Computed values

NaZnAsO4 (#173) by r²SCANh → high-frequency dielectric constant ε_∞ 2.71, frequency of the lowest-lying optic mode at the zone centre 45 cm⁻¹, top of the phonon spectrum at Γ with the LO–TO correction applied 915 cm⁻¹